First-principles data

Within r2SCAN, Sr5CaGe2O2 (I4/mmm) is found to have a highest zone-centre vibration of the computed cell of 372.1 cm⁻¹.
YBiSe2F2 (Pm) was studied in rVV10, where its highest zone-centre vibration of the computed cell equals 359.4 cm⁻¹ and its energy of mixing from BiSeF and YSeF in the P3m1 structure equals -15.01 meV/atom.
Within PBEsol, Rb3ICl2F6 (C2/m) is found to have a highest zone-centre vibration of the computed cell of 456.1 cm⁻¹ and an energy of mixing from RbClF2 and RbIF2 in the R-3m structure of 3.398 meV/atom.
Within r2SCAN, In4NPSbAs (I-4) is found to have a highest zone-centre vibration of the computed cell of 479.5 cm⁻¹ and an energy of mixing from In4NPAs2 and In4NPSb2 in the I-4 structure of -2.114 meV/atom.
Cu2TeI6 (R-3) was studied in r2SCAN+D3(BJ), where its highest zone-centre vibration of the computed cell equals 184.6 cm⁻¹.
Rb2CrF5 (P4/mmm) (+4.5% isotropic strain within the (001) plane) was studied in HSE03, where its highest zone-centre vibration of the computed cell equals 617.3 cm⁻¹, its largest spin moment on one atom equals 2.570 μB, its energy relative to the unstrained cell equals 9.894 meV/atom and its mean in-plane stress, positive in tension equals 1.686 GPa.
ordered ZnS0.5Te0.5 (I-42d) was studied in PBEsol, where its highest zone-centre vibration of the computed cell equals 301.9 cm⁻¹.
Within r2SCAN, Ga4AsP3 (Amm2) is found to have a highest zone-centre vibration of the computed cell of 390.8 cm⁻¹ and an energy of mixing from GaAs and GaP in the P42/mnm structure of 5.784 meV/atom.
Within PBEsol, Cs4H4S2TeSe (Cm) is found to have a highest zone-centre vibration of the computed cell of 2567 cm⁻¹ and an energy of mixing from Cs2H2SSe and Cs2H2STe in the Pm structure of 1.381 meV/atom.
Within MACE-MPA-0 (machine-learned potential), Cr2MoRu (R-3m) (fixed Cr2MoFe cell) is found to have a highest zone-centre vibration of the computed cell of 241.8 cm⁻¹.
NaAlPoTe (Ima2) was studied in PBEsol, where its highest zone-centre vibration of the computed cell equals 318.0 cm⁻¹ and its energy of mixing from NaAlPo2 and NaAlTe2 in the I4/mcm structure equals 3.247 meV/atom.
Within PBEsol, Si2N2O (Cc) is found to have a highest zone-centre vibration of the computed cell of 983.4 cm⁻¹.
In2GaAlP2As2 (Cm) was studied in PBEsol, where its highest zone-centre vibration of the computed cell equals 414.6 cm⁻¹ and its energy of mixing from In3AlP2As2 and Ga3AlP2As2 in the Cm structure equals 20.06 meV/atom.
Within PET-OMat-S (machine-learned potential), InGaBAlP4 (Pm) is found to have a highest zone-centre vibration of the computed cell of 616.4 cm⁻¹ and an energy of mixing from InGa2AlP4 and InB2AlP4 in the Pm structure of 16.70 meV/atom.
K3NaW2O8 (P-3m1) was studied in PBEsol, where its highest zone-centre vibration of the computed cell equals 941.0 cm⁻¹.
V2O5 (P-1) (at 12 GPa) was studied in SevenNet-0 (machine-learned potential), where its highest zone-centre vibration of the computed cell equals 922.5 cm⁻¹.
Ca2As (I4/mmm) was studied in PET-OMat-S (machine-learned potential), where its highest zone-centre vibration of the computed cell equals 245.0 cm⁻¹.
Within SevenNet-0 (machine-learned potential), MgAgAl (Imma) is found to have a highest zone-centre vibration of the computed cell of 420.9 cm⁻¹.
Within HSE06, ZnGaAlS3O (P1) is found to have a highest zone-centre vibration of the computed cell of 706.9 cm⁻¹ and an energy of mixing from ZnGaAlS4 and ZnGaAlO4 in the I-4 structure of 42.42 meV/atom.
AlIn3Ga2As2P4 (C2) was studied in HSE06, where its highest zone-centre vibration of the computed cell equals 409.9 cm⁻¹ and its energy of mixing from In2GaAsP2 and Al2GaAsP2 in the I-4m2 structure equals 2.842 meV/atom.
SbGa3Se4TeS (Cm) was studied in PBEsol, where its highest zone-centre vibration of the computed cell equals 329.0 cm⁻¹.
Within rVV10, WO2 (R3m) is found to have a highest zone-centre vibration of the computed cell of 694.1 cm⁻¹.
Hf4CoZn (P4/mmm) was studied in MACE-MPA-0 (machine-learned potential), where its highest zone-centre vibration of the computed cell equals 166.2 cm⁻¹.
Within r2SCAN, Cd3Hg3S2Se4 (P1) is found to have a highest zone-centre vibration of the computed cell of 269.2 cm⁻¹ and an energy of mixing from Cd3SSe2 and Hg3SSe2 in the Cc structure of 0.827 meV/atom.